amorphous InGaZnO4 quenched at 3 K/ps, Zn atom (with a share of the trapped electrons; neighbours O at 1.95, 1.95 and 2.04 Å; nearest metal Zn at 2.51 Å; 1.44 Å from the defect) at an O vacancy (charge 0; the missing O was bonded to 1 In, 1 Ga and 2 Zn; nearest metals Zn at 1.4 Å, Zn at 1.7 Å, In at 2.3 Å, Ga at 2.7 Å and Ga at 3.1 Å); DFT (r2SCAN) (remark: a learned potential made the glass; includes a lasting rearrangement of the glass); gain of s electrons in the atom's sphere (relative to the same atom without the defect) 0.08